Compound & Case & Method & Remark & E$_b$,n (classical, CC diagram, q = +1 before capture) [eV] \\
\hline
zinc selenide & P replacing Se (P$_{Se}$), total spin moment of 0 μB in the +1 charge state and 1 μB in the 0 charge state & r2SCAN meta-GGA & one vibration describes it poorly; one charge would lose its carrier to a band; such barriers missed their lab check, and real ones can be far lower & 0.04 \\